Calculated properties

LDA on r2SCAN+rVV10 geometries run on CoAl(001)/PbTiO₃(001)/CoAl(001) capacitor (P4mm film, Co-terminated electrodes) under short-circuit boundary conditions, 17 cation planes thick, ending in TiO2, CsCl-type CoAl strained to fit the film, abrupt single-domain model (remark: the same calculation in r2SCAN+rVV10 missed its lab check; carriers spilled into the film in r2SCAN+rVV10, so barriers and fields reflect a pinned band edge, not the interface; includes any change in the interface's bonding) finished: Φn(P away from electrode) − Φn(P toward electrode) = 0.96 eV
harmonic transition-state theory on rev-vdW-DF2 run on dissociation of adsorbed Ir(CH₂CHCH₂) into adsorbed Ir(CH₂CCH₂) and an adsorbed H atom on Si-terminated IrSi(011) (axes b < a < c) (remark: this method missed its lab check on barriers; the barrier may be too low, as DFT didn't follow the whole path) finished: 200 °C forward rate constant, log10(k/s⁻¹) = 0.3, 300 °C forward rate constant, log10(k/s⁻¹) = 2.5, 400 °C forward rate constant, log10(k/s⁻¹) = 4.0, log10(k_rev/s⁻¹) at 300 °C, per site at unit coverages = 8.5
PBE0-D3(BJ)/SMD//B3LYP-D4 run on H₂O₂ + Te(GeH₃)(GeH₂OH) → H₂O + Te(GeH₃)(OGeH₂OH) (in water), undissociated molecules at 1 mol/L in pure water, no explicit solvent (remark: checked against only a few measurements) finished: ΔrG(25 °C) = -218.4 kJ mol⁻¹
transition-state theory on ωB97M(2)//PBE0-D3(BJ) with Lindemann falloff run on gas-phase reaction AlH2I → AlI + H2 (remark: the same calculation in ωB97M-V missed its lab check on main-group rates; the program warned about an electronic state) finished: log10 of the pressure-dependent rate constant in s⁻¹ at 300 °C and 100 Pa of N₂ = -16.7
transition-state theory on rev-vdW-DF2//r2SCAN+rVV10 run on H-terminated Ge(100)-(2×1) (one H per dimer atom), etch step (*Ge)2(*GeH)GeH + H2O(g) + H2O(g) → (*Ge)2GeH(OH) + *GeH2 + H2O(g) (H2O breaking the Ge-Ge dimer bond, with a second H2O as the proton's relay), 1.28 nm² cell (remark: r2SCAN+rVV10 missed its lab check on barriers) finished: log10 of the elementary-step rate constant in s⁻¹ from the adsorbed state at T = 25 °C = -5.7, log10 of the elementary-step rate constant in s⁻¹ from the adsorbed state at T = 250 °C = 1.5, log10 of the elementary-step rate constant in s⁻¹ from the adsorbed state at T = 600 °C = 5.3
r2SCAN-D4//ωB97X-D3(BJ) run on gaseous SiF3(NH2), name: aminotrifluorosilane (remark: not checked against measurements) finished: ionization energy without geometry relaxation = 11.18 eV, AIE = 10.45 eV
HSE06-D3(BJ)//r2SCAN+rVV10 run on Si0.5Ge0.5(100), with OH on each dimer's Si and H on its Ge, on alternate sides of the row, reaction Ge-H* + BuSH → Ge-SBu* + H2 (BuSH = butanethiol), 1.22 nm² cell (remark: r2SCAN+rVV10 missed its lab check on barriers; one random arrangement of the alloy) finished: surface reaction barrier starting from the adsorbed state = 1.69 eV, transition-state level, with the zero of energy at the separated reactants = 0.95 eV
r2SCAN (VASP) run on Si (Fd3̄m), interstitial Na at the (111) extrinsic stacking fault, charge +1 finished: Bader charge of Na at the lowest-energy site in or adjacent to the fault = 0.8 e, minimum Na–Si separation for the most stable site at or adjacent to the fault = 2.628 angstrom, Bader charge of Na far from the fault = 0.8 e, shortest Na–Si bond length far from the fault = 2.502 angstrom
optB88-vdW//rev-vdW-DF2 run on *Ti(CH₃)Cl₃ → *TiCl₃ + *CH₃ on the Si-terminated (111) facet of C54-TiSi₂ (remark: this method puts whole depositions too far uphill) finished: surface reaction energy ΔE, each adsorbate in its own cell = -0.28 eV
ωB97M-V/SMD//B3LYP-D4 run on aqueous reaction Si(NH₂)₂F-NHSiH₃ + OH⁻ (Si–N scission, SiN_x cluster model), 4 further explicit waters, etchant at 1 mol/L, associative path (remark: this method missed its lab check; in ωB97M-V/SMD it lies below a neighboring minimum, so is no barrier from that side) finished: ΔG(isolated reactants → TS3) at 25 °C with Si-N bond breaking and H transfer in TS3 = 15.7 kJ mol⁻¹
transition-state theory on optB88-vdW//r2SCAN+rVV10 run on amorphous Si₃N₄ with surface densities of 4.3 NH₂ and 4.3 NH per nm², reaction N-H* + HfCl4 → N-HfCl3* + HCl at a full inhibitor layer of acetic acid (bound by AcOH + NH2* → C2H3O2* + NH3; 4.3 per nm²), 1.16 nm² cell, gas at 10 Pa (remark: not checked against measurements; its edge-sharing tetrahedra may be unusually reactive; one patch of a glass that a learned potential made; the slab has a lower form; with estimated vibrations) finished: log₁₀ of the net reaction rate per surface site (s⁻¹) at 150 °C, side reactions ignored = -11.8, log₁₀ of the net reaction rate per surface site (s⁻¹) at 250 °C, side reactions ignored = -7.0, log₁₀ of the net reaction rate per surface site (s⁻¹) at 350 °C, side reactions ignored = -3.9
hybrid DFT (HSE06) run on A-La₂O₃, Mn_{La}, in its lowest form at each charge (remark: the supercell may bias an open shell's anisotropy; not checked against measurements) finished: change in defect formation energy at -1.5% volumetric strain under hydrostatic deformation, charge state +2, Fermi level at the VBM = 53 meV, change in defect formation energy at +1.5% volumetric strain under hydrostatic deformation, charge state +2, Fermi level at the VBM = -74 meV, E_form(ε_biax = -2%) − E_form(ε_biax = 0), (001) plane, q = +2, EF = EV = -306 meV, E_form(ε_biax = +2%) − E_form(ε_biax = 0), (001) plane, q = +2, EF = EV = 327 meV, formation enthalpy change of the defect in charge state +2 with uniaxial loading along [100] to -1% strain, preferred orientation, Fermi energy at the valence-band edge = 38 meV, formation enthalpy change of the defect in charge state +2 with uniaxial loading along [100] to +1% strain, preferred orientation, Fermi energy at the valence-band edge = 51 meV